Computed values

Crystal; Symmetry; System; Theory; Remark; Result
orthorhombic MgB2Ge2; Pnnm, No. 58; -; r2SCAN meta-GGA; -; calculated energy band gap 0.0 eV
tetragonal Ba2BiTaO6; P4/mmm, No. 123; -; DFT-LDA; -; V/N 15 Å^3/atom
rhombohedral Bi2RuFeO6; R3, No. 146; -; r2SCAN meta-GGA; doubtful: it includes the strain energy of another functional's geometry; heat of formation -1.3 eV atom⁻¹
GaSe; -; sheet, +1% uniaxial strain along a shortest lattice vector; r2SCAN meta-GGA; -; calculated energy band gap 2.4 eV
rhombohedral Gd14Sn3As12; R3, No. 146; -; PBE+U; -; V/N 25 Å^3/atom
orthorhombic Al2AsSb; C222, No. 21; -1.5% axial strain in the [100] direction; GGA-PBEsol; -; "maximum first-shell Sb–neighbour separation r_max 2.655 Å; average lateral strain 0.511 %"
orthorhombic PdNiGeSi; Pmn21, No. 31; (100)-plane biaxial strain: +1%, cell clamped out of plane; PET-OMat-S (machine-learned potential); -; "E(ε) − E(0) 2.597 meV atom⁻¹; average in-plane normal stress (+ tensile, − compressive) 2.826 GPa"
trigonal GeSi2; P-3m1, No. 164; -; GGA-PBEsol; -; softest optical mode frequency at q = 0 (negative if unstable) 71.28 cm^-1